Computed values

LAK on r2SCAN geometries gives the O atom (of those within 4 Å) whose 1s level changes most at an O vacancy (charge +2) in In-Ga-Zn oxide (amorphous, 5:1:3 metal atomic ratio) (remark: such values missed their lab check; a learned potential made the glass; some sites aren't minima in HSE06; some sites include a lasting rearrangement of the glass) a size of the quadrupole coupling C_Q of ¹⁷O (mean over 27 sites) of 3.05 MHz, a size of the quadrupole coupling C_Q of ¹⁷O (lowest of 27 sites) of 1.32 MHz, a size of the quadrupole coupling C_Q of ¹⁷O (highest of 27 sites) of 5.64 MHz, a scatter (1σ) of the size of the quadrupole coupling C_Q of ¹⁷O (over 27 sites) of 1.32 MHz, a size of the quadrupole coupling C_Q of ¹⁷O (mean over the 6 sites where it's bonded to 2 In and 2 Zn) of 2.36 MHz and a size of the quadrupole coupling C_Q of ¹⁷O (mean over the 5 sites where it's bonded to 3 In and 1 Zn) of 1.90 MHz.
DFT (r2SCAN) predicts that the O atom (of those within 4 Å) whose 1s level changes most at an O vacancy (charge +2) in amorphous indium zinc oxide with an atomic In:Zn ratio of 1:5 (remark: such values missed their lab check; a learned potential made the glass; some sites aren't minima in HSE06; some sites include a lasting rearrangement of the glass) has a size of the quadrupole coupling C_Q of ¹⁷O (mean over the 9 sites where it's bonded to 4 Zn) of 2.06 MHz.